First-principles data

| formula | space group | system | method | calculated smallest direct gap [eV] |
|---|---|---|---|---|
| Pb4S2SeTe | R-3m | (10-10) surface, 6.2 Å film | SOGGA | 0.462 |